Simulation summary

Fr2LuInI6 (Fm-3m, #225)
functional: PET-MAD-S 1.6 (machine-learned potential)
enthalpy of formation: -1.6 eV per atom

LiCa2Mg3Au6 (Cmmm, #65)
functional: SCAN
mean density of states in a window of roughly ±0.4 eV centred on E_F: 0.326 states/eV per atom

wurtz-kesterite Ag2ZnSiS4
functional: r2SCAN+D3(BJ)-ATM
average electronic part of the relative permittivity: 5.806
static refractive index n(0) averaged over directions: 2.410

scheelite-type calcium molybdate, under biaxial strain of +3% in the (110) plane
functional: DFT (r2SCAN)
strain energy: 9.983 meV atom⁻¹
average in-plane normal stress (+ tensile, − compressive): 3.940 GPa

CaYRh2 (Fm-3m, #225)
functional: DFT (r2SCAN)
mean density of states in a window of roughly ±0.2 eV centred on E_F: 0.343 states/eV per atom
average Fermi velocity: 8.312 10⁵ m/s
direction-averaged ω_p: 5.795 eV
direction-averaged ρλ: 12.82 10⁻¹⁶ Ω m²

TaTi2SiC4 (P3m1, #156)
functional: HSEsol
elastic stiffness constant C33: 318.5 GPa
elastic stiffness constant C44: 45.90 GPa
polycrystalline Poisson's ratio ν (Hill average): 0.347
longitudinal wave speed c_L in a polycrystal: 7.097 km s⁻¹
speed of sound (shear waves, polycrystal): 3.438 km s⁻¹
θ_D from the mean sound velocity: 497.2 K

Mo2IrRu5Al4 (I4/mmm, #139)
functional: DFT (LDA)
remark: doubtful: it includes the strain energy of another functional's geometry
ΔH_mix relative to MoIr3Al2 (P4/mmm) and MoRu3Al2 (P4/mmm): -25.81 meV atom⁻¹

H2SeCl (P1, #1)
functional: r2SCAN0
calculated E_gap: 4.6 eV

Cu2ZnSiS2Te2 (C2, #5), (001) in-plane biaxial strain of +1.5%, no out-of-plane cell relaxation
functional: r2SCAN+D4+SOC
calculated E_gap: 1.0 eV

ZrGe5O3 (P31m)
functional: DFT (PBEsol)
mean density of states in a window of roughly ±0.2 eV centred on E_F: 0.489 states/eV per atom

La4Pd2Zn2BC (I4/mmm)
functional: DFT (PBEsol)
lowest ω_opt(Γ) (< 0 if imaginary): -27.14 cm⁻¹

AgGeBi (P3m1, #156), at the lattice parameters of AuGeBi
functional: AM05
mean density of states in a window of roughly ±0.2 eV centred on E_F: 0.448 states/eV per atom
average Fermi velocity: 9.706 10⁵ m/s

MoVS4 (P2/m, #10)
functional: r2SCAN+D3(BJ)
remark: without LO-TO splitting
highest phonon wavenumber at q = 0 (without LO–TO splitting): 442 cm⁻¹

Pb2MgSnSe4 (P2/m, #10), ε_[010] = +2.25%, uniaxial
functional: DFT (r2SCAN)
strain energy: 2.620 meV atom⁻¹
σ (uniaxial, tension positive): 1.389 GPa

Cu7Ge (Fm-3m, #225)
functional: GFN1-xTB (tight binding)
incompressibility: 76 GPa

PbCl4 (C2/c), at 4.5 GPa
functional: LDA+SOC
calculated lowest direct band-gap energy E_dir: 1.050 eV

In2Al2P3As (Cmm2)
functional: GFN1-xTB (tight binding)
V/N: 24 Å3/atom

PdAu (C2/m, #12)
functional: r2SCAN+D3(BJ)
V/N: 16 Å3/atom

Rb3Al2GaBi3H3 (R3, #146), +3% uniaxial deformation along [1-100], cell otherwise fixed
functional: DFT (PBEsol)
lowest ω_opt(Γ) (< 0 if imaginary): 45.14 cm⁻¹

InAl2NAs2 (Imm2, #44)
functional: HISS+SOC
calculated E_gap: 1.2 eV

Sc2Te3 (scandium(III) telluride) (R-3c, #167)
functional: DFT (PBEsol)
enthalpy of formation: -1.2 eV per atom

HfNbV2C4 (Pmm2, #25)
functional: PET-OMAD-S (machine-learned potential)
remark: without LO-TO splitting
highest phonon wavenumber at q = 0 (without LO–TO splitting): 699 cm⁻¹

Sc2CuAg (P4/mmm, #123)
functional: DFT (r2SCAN)
direction-averaged ω_p: 4.888 eV
Drude ħω_p (ab-plane component): 4.900 eV
ω_p ∥ c: 4.863 eV
direction-averaged ρλ: 10.91 10⁻¹⁶ Ω m²
bulk resistivity × MFP, basal plane: 10.81 10⁻¹⁶ Ω m²
bulk resistivity × MFP, c direction: 11.10 10⁻¹⁶ Ω m²

TiPt5 (Cmmm)
functional: hybrid DFT (HSE06)
lowest ω_opt(Γ) (< 0 if imaginary): 95.21 cm⁻¹

Na2LiI3Br6 (C2/m, #12)
functional: PET-OMat-S (machine-learned potential)
speed of sound (shear waves, polycrystal): 0.926 km s⁻¹
θ_D from the mean sound velocity: 93.40 K

Cs4AgAuPAs (Cm, #8)
functional: DFT (PBEsol)
V/N: 34 Å3/atom

TaMoSe2Te2 (P3m1, #156), under biaxial strain of -0.8% in the (0001) plane
functional: r2SCAN+rVV10
lowest ω_opt(Γ) (< 0 if imaginary): 20.29 cm⁻¹

Rh6ZnGaSn4 (P6/mmm, #191)
functional: DFT (r2SCAN)
enthalpy of formation: -0.4 eV per atom

Mo2CuGa (Pmmm, #47)
functional: hybrid DFT (HSE06)
calculated E_gap: 0.0 eV

TaVPt6 (Cmmm, #65), under biaxial strain of +1.6% in the (001) plane
functional: PET-OMat-S (machine-learned potential)
strain energy: 10.62 meV atom⁻¹
average in-plane normal stress (+ tensile, − compressive): 6.748 GPa

ordered Ga0.25Al0.75As0.25Sb0.75 (R3m, #160)
functional: r2SCAN+D4+SOC
hole effective mass m_h* harmonically averaged over directions: 0.136 m_0

Ba2InPO6 (Fm-3m, #225)
functional: SevenNet-0 (machine-learned potential)
longitudinal wave speed c_L in a polycrystal: 6.023 km s⁻¹
speed of sound (shear waves, polycrystal): 3.450 km s⁻¹
θ_D from the mean sound velocity: 486.1 K